Simulation summary

We ran HSE06, on the structure from r2SCAN on CCaCsF4LuN2 in No. 62 and found that its optical dielectric constant ε_∞ calculated with HSE06 is 2.30.
When KMg2BiTe in I4mm (temperature: 300) is calculated with Boltzmann equation in r2SCAN+rVV10, the isotropically averaged lattice contribution to the thermal conductivity at 300 K (vdW-corrected r2SCAN) is 1.33 W/(m K).
We ran r2SCAN on CsGe4Pt4 in No. 87 and found that its formation energy is -0.5 eV/atom.
We ran HSE06, of the electrons alone, at long wavelengths on C4K2N4Pd in No. 14 and found that its Δn is 0.195 and its index of refraction (n) is 1.497.
We ran r2SCAN+U on delafossite AgCrO2 and found that its mass density is 6.63 g/cm^3 and its formation energy with respect to competing phases is -78 meV atom⁻¹. When it is measured, the density is 6850 kg/m³, or 6.85 g/cm³.
When MgSiSr in No. 194 is calculated with LDA, the net magnetic moment μ is 0.0 Bohr magnetons per atom.
When AlGaTe4 in No. 8 is calculated with HSE06+D3, the net magnetic moment μ is 0.0 Bohr magnetons per atom.
When LuRh4Y in No. 216 is calculated with r2SCAN+rVV10, the formation energy is -0.8 eV/atom.
When MnNiO6Tl2 in No. 146 is calculated with r2SCAN+U, the minimum energy spacing between the highest and second-highest valence bands near the band edge is 0.00 eV, the effective hole mass m_h* along the direction of smallest mass is 2.86 m_e, the maximum eigenvalue of the hole effective-mass tensor is 8.33 m_e, the vertical energy spacing from the valence band edge to the next band below is 0.12 eV, the abs(E_c↑ − E_c↓) is 0.04 eV and the depth of the highest opposite-spin valence state below the valence band maximum is 0.33 eV.
We ran r2SCAN on Ag6MgSn in No. 225 and found that its formation energy is 0.0 eV/atom.
When B3Ca3La2O12Y in No. 1 is calculated with r2SCAN, the net magnetic moment μ is 0.0 Bohr magnetons per atom.
When CFMgNaO3 in No. 174 is calculated with r2SCAN, the mass density is 2.64 g/cm^3 and the cohesive energy (E_coh) is 5.23 eV/atom.
When Co2SnTh2 in No. 71 is calculated with r2SCAN, the atomic volume is 22 Å³/atom.
When Pb3CdO4 in P63/m is calculated with HSE06, the calculated minimum direct band gap is 3.43 eV and the calculated band gap with SOC is 3.40 eV.
When KPZn in No. 194 is calculated with r2SCAN+rVV10, the maximum Brillouin figure of merit n⁷p²/(ρv) is 165 10⁻⁹ m² s/kg, the pressure derivative of the average refractive index (dn/dP) is -2.81 10⁻³ per GPa, the max. stress optical coefficient (SOC) is 18.08 per TPa and the maximum acousto-optical figure of merit n⁶p²/(ρv³) for longitudinal sound waves is 17.63 10⁻¹⁵ s³/kg.
We ran PBEsol with the coupling to phonons on Ca3Au5 in P-62m and found that its Sommerfeld coefficient is 7.59 mJ/(mol K²).
We ran r2SCAN on ThFe3Ni2 in P6/mmm and found that its transport spin polarisation P_t is 23 %, its smallest principal plasma frequency is 3.53 eV, its plasma frequency maximized over polarization directions is 4.07 eV, its resistivity × mean free path (ρλ) is 12.9 10⁻¹⁶ Ω m², its product of bulk resistivity and mean free path along the most favourable axis is 12.3 10⁻¹⁶ Ω m² and its ρ × λ (worst-case axis) is 14.4 10⁻¹⁶ Ω m².
When AlO8RhSb2 in No. 44 is calculated with a learned potential, quasi-harmonic to first order, on a structure that the potential relaxed and DFT didn't, the α_c (300 K, MLIP) is 3.0 10⁻⁶/K.
We ran r2SCAN on CeCoSi2 in No. 63 and found that its calculated band-gap energy is 0.0 eV.
We ran HSE06 on Os3Sb2Ti2 in No. 160 and found that its calculated minimum direct band gap is 1.42 eV.
We ran r2SCAN+rVV10 on Br5IrThY3 in No. 8 and found that its formation energy is -1.7 eV/atom.
We ran r2SCAN on NaO3RbSi in No. 33 and found that its low-frequency dielectric constant is 7.
We ran r2SCAN on CoRh2Sn3 in Amm2 and found that its net magnetic moment μ is 0.0 Bohr magnetons per atom.
We ran r2SCAN on GaTe2Y in No. 166 and found that its net magnetic moment μ is 0.0 Bohr magnetons per atom.
We ran r2SCAN on Cu3MgS8 in No. 148 and found that its formation energy is -0.4 eV/atom.
When Sr2CeO4 in Pbam is calculated with Boltzmann equation in r2SCAN, the off-diagonal share of the lattice thermal conductivity at 300 K from r2SCAN Boltzmann transport is 5 %, the mean phonon thermal conductivity at 300 K calculated with the r2SCAN functional is 6.27 W/(m K), the κ_ph anisotropy ratio (max/min, 300 K, r2SCAN-BTE) is 1.53, the r2SCAN BTE phonon thermal conductivity κ_ph in the direction of poorest heat conduction at 300 K is 5.28 W/(m K) and the mean relative phonon linewidth at 300 K (BTE, r2SCAN) is 2.3 %.
When zinc blende SZn in No. 216 is calculated with DD-RSH-CAM with spin-orbit coupling, the calculated band-gap energy is 4.0 eV. In experiments on it, the band gap is 3.6 eV (sphalerite).
When MgO2Zn in No. 33 is calculated with r2SCAN, the electron density-of-states effective mass is 0.314 m_e, the lightest principal electron mass is 0.317 m_e, the electron effective mass in the heaviest direction is 0.323 m_e, the energy separation to the next conduction band at the CBM is 4.19 eV, the density of states effective mass of holes m_dh is 5.128 m_e and the effective hole mass m_h* along the direction of smallest mass is 3.411 m_e.
We ran r2SCAN+rVV10, for one domain at 0 K on Br4CdLi2 in No. 31 and found that its magnitude of d_33 along [001] is 18.6 pC/N.
We ran r2SCAN+rVV10 on CuP5Sn3Zn in No. 1 and found that its net magnetic moment μ is 0.0 Bohr magnetons per atom.
When Hg3SbS4Cl in R3m is calculated with DD-RSH-CAM with spin-orbit coupling, the calculated band-gap energy is 3.0 eV.
We ran r2SCAN+rVV10 on BiSe2Tl in No. 166 and found that its low-frequency dielectric constant is 85.